We ran HSE on a Ge vacancy near the interface of SiO2 on Si0.75Ge0.25(110) strained to Si (4.8 Å into the Si0.75Ge0.25 from interface 1, at a site bonded to 1 Ge + 3 Si) (remark: one site in one model; one charge is only metastable; a nearby site is lower; a lower state of another sort isn't counted; this method missed its lab check) and found that its thermodynamic charge-state transition energy (+1/0) from the valence band top of Si0.75Ge0.25 is -0.34 eV, its trap level (+1/0) below E_C of Si0.75Ge0.25 is 1.23 eV, its E(+1/0) − E_V, with E_V of amorphous SiO2 is 3.48 eV and its trap depth below the conduction band of amorphous SiO2, +1/0 transition is 3.99 eV.